Calculated properties

cubic TaCd3 (Pm-3m, No. 221), (001) biaxial strain, ε = -0.5%
functional: PET-OMat-S (machine-learned potential)
strain energy per atom: 0.380 meV atom⁻¹
average in-plane stress (tensile positive): -0.638 GPa